10H-SiC in P3m1 by DFT (LDA) → calculated smallest direct gap 3.073 eV; vs experimental value: SiC (cubic, F-43m): smallest direct gap = 6.0 eV (300 K)